Computed values

With r2SCAN+D3(BJ), we obtain for ordered Hf<sub>1.5</sub>Zr<sub>0.5</sub>N (Amm2, No. 38) (at the lattice parameters of ZrTi<sub>3</sub>N<sub>2</sub>) an average DOS within approximately ±0.2 eV of the Fermi level of 0.394 states/eV per atom.

Calculations on ZrInLiSe<sub>3</sub> (P2<sub>1</sub>/m, No. 11) with DFT-r2SCAN (remark: without LO-TO splitting) yield a highest Γ-point phonon frequency of 424 cm⁻¹.